DFT results

When HfK2Li2Te4 (No. 12) is calculated with HSE, the bulk modulus B0 is 25 GPa.

We ran PET-OMat-S (machine-learned potential) on Mn4PtRh (No. 216) (remark: not the ground state) and found that its bulk modulus B0 is 183 GPa.

When CaCoFeGe2 (No. 119) is calculated with PET-OMat-S (machine-learned potential), the bulk modulus B0 is 90 GPa.

We ran PET-OMat-S (machine-learned potential) on PdRu3Ti8 (No. 123) and found that its bulk modulus B0 is 151 GPa.